Simulation summary

hexagonal Au5Se (P-62m, hexagonal) | HISS | density of states N(E) averaged over approximately EF ± 0.2 eV: 0.121 states/eV per atom
rutile IrO2, under biaxial strain of -3.6% in the (110) plane | mBEEF | density of states N(E) averaged over approximately EF ± 0.2 eV: 0.444 states/eV per atom
trigonal Mg3Zn2 (P-3m1, trigonal) | DFT-r2SCAN | density of states N(E) averaged over approximately EF ± 0.2 eV: 0.196 states/eV per atom | ħω_p (directional average): 5.263 eV | unscreened plasma energy in the basal plane: 5.571 eV | Drude plasma energy ħω_p along the c axis: 4.584 eV | ⟨ρλ⟩ (orientational average): 18.20 10⁻¹⁶ Ω m² | (ρλ)_ab: 16.29 10⁻¹⁶ Ω m²
tetragonal V3Cu2 (I4/mmm, tetragonal), pressurized to 4 GPa | DFT-HSE06 | density of states N(E) averaged over approximately EF ± 0.2 eV: 0.507 states/eV per atom
rhombohedral InAlTe2 (R-3m, rhombohedral) | HSE12s | density of states N(E) averaged over approximately EF ± 0.2 eV: 0.216 states/eV per atom | average Fermi velocity: 7.680 10⁵ m/s
V3Cu5 (Amm2) | DFT-r2SCAN (remark: doubtful) | density of states N(E) averaged over approximately EF ± 0.2 eV: 0.589 states/eV per atom | spin polarisation near the Fermi level: 2.44 % | largest on-site spin moment: 2.076 Bohr magnetons
orthorhombic AlGe (Cmc2_1, orthorhombic) | DFT (LDA) | density of states N(E) averaged over approximately EF ± 0.2 eV: 0.161 states/eV per atom | average Fermi velocity: 10.51 10⁵ m/s
ZrMoSe3Te (P3m1), -0.5% biaxial strain in the (0001) plane | HSE03 | density of states N(E) averaged over approximately EF ± 0.2 eV: 0.307 states/eV per atom
rhombohedral In3S2 (R-3m, rhombohedral) | r²SCAN+SOC | density of states N(E) averaged over approximately EF ± 0.2 eV: 0.158 states/eV per atom
cubic CaAuCu4 (F-43m, cubic) | WC | density of states N(E) averaged over approximately EF ± 0.2 eV: 0.482 states/eV per atom
orthorhombic AlScZr2 (Pmm2, orthorhombic) | DFT-r2SCAN | density of states N(E) averaged over approximately EF ± 0.2 eV: 1.202 states/eV per atom | average Fermi velocity: 2.354 10⁵ m/s | ħω_p (directional average): 3.489 eV | ⟨ρλ⟩ (orientational average): 11.26 10⁻¹⁶ Ω m²
CaZn4Si3 (P4/mmm) | DFT-r2SCAN | density of states N(E) averaged over approximately EF ± 0.2 eV: 0.184 states/eV per atom